First-principles data

ScAgZnAl(110) (space group F-43m), 9.1 Å slab by HSE06 => density of states within about 0.2 eV of the Fermi level 0.331 states/eV per atom
CoNiGeSi(110) (space group Pmm2), 8.9 Å slab by PBEsol => density of states within about 0.2 eV of the Fermi level 0.660 states/eV per atom
BaAu3Si(11-20) (space group R3m), 10.1 Å slab by r2SCAN (remark: doubtful: the cells may differ in a second way, such as a distortion that only some of them made, so their differences needn't come from the stated change) => density of states within about 0.2 eV of the Fermi level 0.514 states/eV per atom
MgHf4Zn (space group P4/mmm), (110) surface, 8.9 Å film by HSEsol => density of states within about 0.2 eV of the Fermi level 0.722 states/eV per atom